First-principles data

Compound & Space group & Theory & Remark & Result \\
\hline
ML MoS$_2$ on a TaS$_2$ electrode & - & r2SCAN+rVV10 with HSE06 band edges & this method failed a lab check: a barrier's change between two contacts, against spectra & Schottky barrier height for electrons 1.72 eV; Schottky barrier height for holes 0.362 eV \\
trigonal La$_2$O$_3$(0001)/tetragonal BaTiO$_3$(100) stack & - & r2SCAN+rVV10 with HSE06 band edges & - & VBO (La$_2$O$_3$ − BaTiO$_3$) 0.185 eV; CBO (La$_2$O$_3$ − BaTiO$_3$) 2.17 eV \\
CsCl-type HoHg(110) deposited on cubic YNiBi(110) & - & r2SCAN+rVV10 with HSE06 band edges & this method failed a lab check: a barrier's change between two metals on one substrate; 4f levels left out & Schottky barrier height for electrons 0.108 eV; Schottky barrier height for holes 0.111 eV \\
K$_2$Cd$_3$F$_8$ & R$\bar{3}$m & r²SCAN & - & bulk modulus B$_0$ 38 GPa \\
ML WS$_2$ on a Td-WTe$_2$ electrode & - & r2SCAN+rVV10 with HSE06 band edges & this method failed a lab check: a barrier's change between two contacts, against spectra & Schottky barrier height for electrons 0.852 eV; Schottky barrier height for holes 1.21 eV \\
Mn$_3$Co$_4$Ge & I4/mmm & r²SCAN & - & V/N 11 Å³/atom \\
anti-Ruddlesden-Popper Ca$_4$P$_2$O(101) with a trigonal Rb$_2$PtC$_2$(11$\bar{2}$0) overlayer & - & r2SCAN+rVV10 & - & interface separation energy 0.642 J m⁻²; shortest interfacial contact distance 2.55 Å; interface dipole -0.434 eV \\
Fm-3m InTe(100) on Ia-3d Y3Al5O12(100), fit 2 & - & r2SCAN+rVV10 with HSE06 band edges & this method failed a lab check: a barrier's change between two metals on one substrate & Schottky barrier height for electrons 2.58 eV; Schottky barrier height for holes 3.66 eV \\
orthorhombic Sr$_3$Sn$_2$O$_7$(100) with a monoclinic CuAl(001) overlayer & - & r2SCAN+rVV10 & this method failed a lab check: work of separation & interface separation energy 1.29 J m⁻² \\
Pnma LaAsTe(100) on P63mc CdSe(10-10) & - & r2SCAN+rVV10 & - & interface separation energy 0.800 J m⁻²; shortest interfacial contact distance 2.62 Å; interface dipole -1.97 eV \\
trigonal Ge$_2$Sb$_2$Te$_5$(0001)/β-Zr$_2$N$_2$S(0001) stack & - & r2SCAN+rVV10 with HSE06 band edges & - & VBO (Ge$_2$Sb$_2$Te$_5$ − Zr$_2$N$_2$S) 1.05 eV; CBO (Ge$_2$Sb$_2$Te$_5$ − Zr$_2$N$_2$S) -0.0459 eV \\
rhombohedral KNdS$_2$(0001)/rhombohedral Al$_2$O$_3$(0001) stack & - & r2SCAN+rVV10 with HSE06 band edges & 4f levels left out & VBO (KNdS$_2$ − Al$_2$O$_3$) 2.70 eV; CBO (KNdS$_2$ − Al$_2$O$_3$) -2.43 eV \\
BeCdSn$_2$P$_4$ & I$\bar{4}$ & r²SCAN & - & V/N 23 Å³/atom \\
Li(110) on Ti2N(111) (anti-rutile structure) & - & r2SCAN+rVV10 & - & work of interfacial separation per unit area 1.66 J m⁻²; effective work of adhesion min(W$_{sep}$, 2γ_metal) 1.10 J m⁻²; contact angle 0 °; separation between the metal and substrate slabs 2.09 Å \\
rhombohedral NaHF$_2$(01$\bar{1}$2)/monoclinic InTaO$_4$(010) stack & - & r2SCAN+rVV10 with HSE06 band edges & - & VBO (NaHF$_2$ − InTaO$_4$) -2.74 eV; CBO (NaHF$_2$ − InTaO$_4$) 1.31 eV \\
Fd-3m MgIn2S4(100) on I-42m Cu2HgGeS4(001) & - & r2SCAN+rVV10 with HSE06 band edges & - & VBO (MgIn$_2$S$_4$ − Cu$_2$HgGeS$_4$) -2.02 eV; CBO (MgIn$_2$S$_4$ − Cu$_2$HgGeS$_4$) -0.374 eV \\
Fm-3m Pt(100) on P4/mbm YB4(001) & - & r2SCAN+rVV10 & - & interface separation energy 4.99 J m⁻²; shortest interfacial contact distance 2.10 Å; contact potential 2.54 eV \\
monolayer SnS stacked on monolayer WSi$_2$N$_4$ & - & HSE06 with r2SCAN's spin-orbit shift & - & calculated energy gap of WSi$_2$N$_4$ 2.73 eV; calculated energy gap of SnS 2.13 eV \\
GaAs/Ga$_{0.625}$Al$_{0.375}$As heterojunction on GaAs(110) & - & HSE06 + spin-orbit coupling & - & CBO (Ga0.625Al0.375As − GaAs) 0.295 eV; VBO (GaAs − Ga0.625Al0.375As) 0.212 eV; calculated energy gap of GaAs 1.30 eV; calculated energy gap of Ga0.625Al0.375As 1.81 eV \\
F-43m CdTe(110) on R-3m KErTe2(10-14) & - & r2SCAN+rVV10 with HSE06 band edges & 4f levels left out & VBO (CdTe − KErTe$_2$) -0.435 eV; CBO (CdTe − KErTe$_2$) -0.790 eV \\
cubic BeS(110) with a tetragonal FePt(001) overlayer & - & r2SCAN+rVV10 & this method failed a lab check: work of separation & interface separation energy 1.48 J m⁻² \\
orthorhombic Au$_2$O$_3$(010) with a cubic AlP(110) overlayer & - & r2SCAN+rVV10 & - & interface separation energy 3.85 J m⁻²; shortest interfacial contact distance 1.81 Å; interface dipole -0.205 eV \\
GaAs/Al$_{0.5625}$In$_{0.4375}$As heterojunction on In$_{0.6875}$Ga$_{0.3125}$P(001) & - & HSE06 + spin-orbit coupling & - & CBO (Al0.5625In0.4375As − GaAs) 0.263 eV; VBO (GaAs − Al0.5625In0.4375As) 0.304 eV; calculated energy gap of GaAs 1.07 eV; calculated energy gap of Al0.5625In0.4375As 1.64 eV \\
cubic Ge(110) with a hexagonal Si$_3$N$_4$(10$\bar{1}$0) overlayer & - & r2SCAN+rVV10 & - & interface separation energy 2.12 J m⁻²; shortest interfacial contact distance 1.90 Å; interface dipole 1.47 eV \\